## O vacancy with added H near the interface of monoclinic HfO<sub>2</sub>(001) on amorphous SiO<sub>2</sub>, 5.9 Å from interface 1, on the monoclinic HfO<sub>2</sub> side
DFT (r2SCAN) results
remark: one site in one model; not checked against measurements
binding energy of H relative to a free H atom (positive if bound), charge state +1 before and after binding: 3.87 eV
binding energy of H relative to a free H atom (positive if bound), charge state 0 before and after binding: 2.78 eV
binding energy (positive if bound) relative to a free H atom (Fermi level at mid-gap of monoclinic HfO2): 3.36 eV

## C substituting for O, with H added, near the a-Al<sub>2</sub>O<sub>3</sub>/a-InGaZnO<sub>4</sub> interface, 6.9 Å from interface 1 on the amorphous InGaZnO<sub>4</sub> side
hybrid DFT (HSE06) results
remark: one site in one model; includes a wider rearrangement of the stack; an unsure charge correction; its depth differs with its charge; not checked against measurements
binding energy of H relative to a free H atom (positive if bound), charge state +4 before and after binding: 0.45 eV

## Fe on Ga's site with added H near the interface of Si3N4 on the polar faces of GaN, 3.2 Å into the GaN from interface 1, the Ga face, (0001), of GaN against Si3N4
hybrid DFT (HSE06) results
remark: one site in one model; its depth differs with its charge; not checked against measurements
binding energy of H relative to a free H atom (positive if bound), charge state 0 before and after binding: 2.45 eV
binding energy of H relative to a free H atom (positive if bound), charge state -1 before and after binding: 1.03 eV
energy gain on capture of a neutral H atom from vacuum (Fermi level at the centre of the GaN gap, positive if exothermic): 2.45 eV
energy released on binding a free H atom with the Fermi level at the bottom of the GaN conduction band: 1.69 eV

## a Si vacancy with added H near the interface of amorphous SiO2 on amorphous InGaZnO4, 1.8 Å into the amorphous SiO2 from interface 1
HISS results
remark: one site in one model; includes a wider rearrangement of the stack; not checked against measurements
binding energy of H relative to a free H atom (positive if bound), charge state +1 before and after binding: 5.63 eV
binding energy of H relative to a free H atom (positive if bound), charge state 0 before and after binding: 4.67 eV
binding energy of H relative to a free H atom (positive if bound), charge state -1 before and after binding: 5.19 eV
binding energy of H relative to a free H atom (positive if bound), Fermi level at midgap of amorphous InGaZnO<sub>4</sub>: 5.63 eV

## a Si vacancy with added H near the interface of SiO2 on Si(001) (model 2), 2.7 Å into the Si from interface 1
DFT (r2SCAN) results
remark: one site in one model; includes a wider rearrangement of the stack; not checked against measurements
binding energy of H relative to a free H atom (positive if bound), charge state +1 before and after binding: 2.83 eV
binding energy of H relative to a free H atom (positive if bound), charge state 0 before and after binding: 2.99 eV
binding energy of H relative to a free H atom (positive if bound), charge state -1 before and after binding: 2.98 eV
binding energy relative to an isolated H atom with the Fermi level at the Si valence band maximum (positive = bound): 2.99 eV
energy gained on binding a free hydrogen atom when the Fermi level lies at silicon mid-gap: 2.98 eV
binding energy E<sub>b</sub> with respect to a free H atom (E<sub>F</sub> at the Si CBM, E<sub>b</sub> > 0 if bound): 2.98 eV

## substitutional B on the C site with added H near the SiO<sub>2</sub>/4H-SiC{0001} interface, 3.8 Å deep in 4H-SiC, interface 1, Si-face (0001) 4H-SiC/SiO<sub>2</sub>
hybrid DFT (HSE06) results
remark: one site in one model; not checked against measurements
binding energy of H relative to a free H atom (positive if bound), charge state 0 before and after binding: 2.72 eV
binding energy of H relative to a free H atom (positive if bound), charge state -1 before and after binding: -0.07 eV
binding energy with respect to free atomic hydrogen (positive when bound) for E<sub>F</sub> at the valence band edge of 4H-SiC: 2.72 eV
binding energy relative to an isolated H atom with the Fermi level at midgap of 4H-SiC (positive = bound): 1.78 eV

## C on N's site with added H near the interface of Al2O3 on GaN(0001), d = 1.5 Å into GaN, interface 1: Ga-polar GaN(0001)/Al<sub>2</sub>O<sub>3</sub>
hybrid DFT (HSE06) results
remark: one site in one model; its depth differs with its charge; not checked against measurements
binding energy of H relative to a free H atom (positive if bound), charge state +1 before and after binding: 3.89 eV
binding energy of H relative to a free H atom (positive if bound), charge state 0 before and after binding: 3.87 eV
energy gain on capture of a neutral H atom from vacuum (Fermi level at the centre of the GaN gap, positive if exothermic): 3.03 eV
energy released on binding a free H atom with the Fermi level at the bottom of the GaN conduction band: 1.42 eV